Q: What does DD-PBE0 on HSE06 geometries give for Br incorporated on the O sublattice (BrO) in bixbyite In₂O₃ (charge +2, spin 1/2, about C1 symmetry, nucleus: In with 4 O at 2.05 to 2.13 Å and 1 Br at 2.48 Å, 2.54 Å from the atom with the most spin)?
A: The C_Q(¹¹⁵In) is 353 MHz and the spin density integrated over the atom's Voronoi cell is -0.002 electrons.